Simulation summary

RuCoNi₂ in No. 166 by DFT (PBE) → net magnetization 0.64 Bohr magnetons per atom
HfVO₄ in No. 109 by DFT (r2SCAN) → net magnetization 0.17 Bohr magnetons per atom
Rb₂LiCo₃F₁₂ in No. 12 by DFT (r2SCAN) → net magnetization 0.22 Bohr magnetons per atom
MnRu₆Al in No. 123, constrained to the MnNi₆Al lattice by revPBE → net magnetization 0.10 Bohr magnetons per atom
vanadium(IV) telluride, sheet by WC → net magnetization 0.20 Bohr magnetons per atom
V₄Co₂B in No. 227 by DFT (PBE) → net magnetization 0.24 Bohr magnetons per atom
RuMnGa2 in P4/mmm, at 6 GPa by DFT (LDA) (remark: doubtful) → net magnetization 0.52 Bohr magnetons per atom
MgMnF4 in Cmmm, +3% uniaxial strain along [010] by DFT (PBE) → net magnetization 0.83 Bohr magnetons per atom
double perovskite Bi₂MnNiO₆ in No. 14 by PBE+U → net magnetization 0.50 Bohr magnetons per atom; vs measured: Bi2MnNiO6 (C2): saturation moment per atom = 0.4 μB (bulk)
Ba2H6CoO6 in P21/c, +3.6% biaxial strain in the (010) plane by hybrid DFT (HSE06) → net magnetization 0.20 Bohr magnetons per atom
Fe2CoNiB4 in Pm, +3% biaxial strain in the (010) plane by DFT (PBEsol) → net magnetization 0.17 Bohr magnetons per atom
RhCo₃ in No. 65 by DFT (PBE) → net magnetization 1.43 Bohr magnetons per atom
B8 ferrous oxide in No. 194, uniaxially strained by +4.5% along [112̄0], zero transverse strain by DFT (PBE) → net magnetization 0.00 Bohr magnetons per atom
MnRuSn₄ in No. 97 by DFT (PBEsol) → net magnetization 0.49 Bohr magnetons per atom
CdCl2-type cobalt dichloride, under uniaxial strain of -0.8% in the [112̄0] direction by vdW-DF-cx → net magnetization 1.00 Bohr magnetons per atom
BiMn2VO7 in Cm, +2% biaxial strain in the (001) plane by DFT (PBE) → net magnetization 0.73 Bohr magnetons per atom
Ni₅B₃O₉F in No. 8 by DFT (r2SCAN) → net magnetization 0.33 Bohr magnetons per atom
CdCoO₂ in No. 115 by DFT (PBE) → net magnetization 0.00 Bohr magnetons per atom
NiO in R-3m, +3% uniaxial strain along [11-20], other dimensions held by PBE+U → net magnetization 0.00 Bohr magnetons per atom
K₃CrF₇ in No. 127, alternating spin-up and spin-down (100) planes by vdW-DF2 → net magnetization 0.00 Bohr magnetons per atom
cobalt monoaluminide in No. 166 by DFT (PBEsol) → net magnetization 0.71 Bohr magnetons per atom
Na₄Ag₂Mn₃O₆ in No. 15 by PBE+U → net magnetization 0.00 Bohr magnetons per atom
Ruddlesden–Popper Sr₃Fe₂O₅F₂ by DFT (r2SCAN) → net magnetization 0.00 Bohr magnetons per atom
CsRbMnCl₄ in No. 107, in the ferromagnetic phase by DFT (r2SCAN) → net magnetization 0.71 Bohr magnetons per atom
MnS2 in Pa-3, spins alternating (001) planes by DFT (PBEsol) → net magnetization 0.00 Bohr magnetons per atom
H₁₂CuSnN₂O₆ in No. 2, (100) biaxial strain, ε = +1.5% by r2SCAN+D3(BJ) → net magnetization 0.05 Bohr magnetons per atom
VTaO₄ in No. 119, -3% equibiaxial strain in (110), other strain components zero by LAK → net magnetization 0.33 Bohr magnetons per atom
Sr₂ZrRuO₆ in No. 87, under uniaxial strain of +0.8% in the [001] direction by optB88-vdW → net magnetization 0.20 Bohr magnetons per atom
Ba5V4O15 in P-3m1 by PBE+U → net magnetization 0.00 Bohr magnetons per atom
Sr₃V₂TlO₈ in No. 39 by PBE+U → net magnetization 0.02 Bohr magnetons per atom
CdCu₂O₃ in No. 156, (0001) biaxial strain, ε = +0.8% by DFT (PBEsol) (remark: doubtful) → net magnetization 0.08 Bohr magnetons per atom
cobalt monoselenide in No. 194 by DFT (PBE) (remark: doubtful) → net magnetization 0.09 Bohr magnetons per atom